DFT results

compound	system	theory	remark	result
interstitial H in amorphous In-Ga-Mg oxide (In:Ga:Mg = 1:1:1)	154-atom sample no. 4, Fermi level at the conduction band minimum, against ½H2	HSE06 (relaxed in HSE06)	a learned potential made the glass; not checked against measurements	formation energy of the most favorable site in the +1 charge state -0.76 eV; formation energy at the energetically preferred site for net charge -1, taking only the hydride form for the -1 state 0.35 eV; minimum formation energy across sites in the -1 charge state (O–H configuration with two electrons trapped nearby) -0.36 eV
hydrogen interstitial in a-SnO₂	structure 3, 156 atoms per cell, EF = EC, μ = ½E(H₂)	DD-PBE0	a learned potential made the glass; not checked against measurements; includes a lasting rearrangement of the glass	minimum formation energy across sites in the -1 charge state (O–H configuration with two electrons trapped nearby) -0.31 eV
H_i in a-In-Al-Zn-O (In:Al:Zn = 3:1:2)	structure 4, 154 atoms per cell, EF = EC, μ = ½E(H₂)	HSE06	a learned potential made the glass; not checked against measurements	formation energy of the most favorable site in the +1 charge state -1.20 eV; formation energy at the energetically preferred site for net charge -1, taking only the hydride form for the -1 state 0.84 eV
hydrogen interstitial (H_i) in amorphous In-Zn oxide with In:Zn = 2:1	structure 6, 168 atoms per cell, EF = EC, μ = ½E(H₂)	r²SCAN	a learned potential made the glass; not checked against measurements; corrected for the glass's own relaxation	formation energy of the most favorable site in the +1 charge state -1.53 eV
interstitial H in amorphous In-Ga-Sn-Zn oxide (In:Ga:Sn:Zn = 2:1:1:2)	145-atom sample no. 4, Fermi level at the conduction band minimum, against ½H2	DD-PBE0	a learned potential made the glass; not checked against measurements	formation energy of the most favorable site in the +1 charge state -0.99 eV; formation energy at the energetically preferred site for net charge -1, taking only the hydride form for the -1 state 0.59 eV; minimum formation energy across sites in the -1 charge state (O–H configuration with two electrons trapped nearby) -0.04 eV
H_i in a-In-Ga-Sn-O (In:Ga:Sn = 4:1:1)	structure 5, 155 atoms per cell, EF = EC, μ = ½E(H₂)	HSE06	a learned potential made the glass; not checked against measurements; includes a lasting rearrangement of the glass	minimum formation energy across sites in the -1 charge state (O–H configuration with two electrons trapped nearby) 0.67 eV
interstitial H in amorphous In-Zn oxide (In:Zn = 1:3)	153-atom sample no. 3, Fermi level at the conduction band minimum, against ½H2	HSE06	a learned potential made the glass; not checked against measurements; includes a lasting rearrangement of the glass	minimum formation energy across sites in the -1 charge state (O–H configuration with two electrons trapped nearby) 0.73 eV
H_i in a-In-Sn-Zn-O (In:Sn:Zn = 1:1:1)	structure 1, 150 atoms per cell, EF = EC, μ = ½E(H₂)	DD-PBE0	a learned potential made the glass; not checked against measurements	formation energy of the most favorable site in the +1 charge state -1.36 eV; formation energy at the energetically preferred site for net charge -1, taking only the hydride form for the -1 state 0.77 eV